Calculations on MgSiAsP in I2_12_12_1, no. 24 with DD-r2SCANH with spin-orbit coupling yield an excess of the least direct gap over the band gap by DD-r2SCANH of 0.00 eV.